r²SCAN run on ZnTe (space group F-43m), Na migration by the interstitial mechanism, zinc-blende, charge +1 finished: E_mig for 3D diffusion = 0.91 eV
HSE run on GaAs, Na migration by the interstitial mechanism, zinc-blende, charge +1 finished: barrier to long-range migration in 3D = 1.01 eV